First-principles data

When B on Al's site next to Ge on Al's site in wurtzite AlN [P63mc] (charge -1) is calculated with r2SCAN meta-GGA (remark: such values missed their lab check), the initial-state N 1s core-level binding energy shift relative to the pristine crystal for an atom 4.4 Å from the defect center is -0.59 eV.
When the vacancy-Be pair (V_N–Be_B) in c-BN (charge 0) is calculated with r2SCAN meta-GGA (remark: such values missed their lab check), the initial-state EB(defective) − EB(pristine) for N 1s, averaged over 3 atoms 2.0 Å from the defect center is -1.04 eV, the initial-state EB(defective) − EB(pristine) for N 1s, averaged over 6 atoms 2.6 Å from the defect center is 0.24 eV and the initial-state EB(defective) − EB(pristine) for N 1s, averaged over 3 atoms 3.2 Å from the defect center is 0.31 eV.
We ran r2SCAN meta-GGA on Ca on Ga's site next to F on N's site in wurtzite GaN [P63mc] (charge +1) (remark: such values missed their lab check) and found that its initial-state EB(defective) − EB(pristine) for N 1s, averaged over 2 atoms 3.8 Å from the defect center is 0.61 eV.